First-principles data

Calculations on the third intermediate in the aqueous cleavage of the Sc-O bond of Sc(OH)2(H2O)-OSi(OH)3 (a cluster model of a silicate of Sc) by HF2⁻ (3 further explicit waters, etchant at 1 mol/L, a path on which the metal first binds the new group; at this point: with the bond whole and a new group other than water on the metal) with ωB97M-V/SMD//B3LYP-D4 yield a Sc-O Wiberg bond order (bond to the leaving group) of 0.27, an intrinsic atomic orbital charge on the central Sc of 1.40 e and an intrinsic atomic orbital charge on the leaving O of -0.88 e.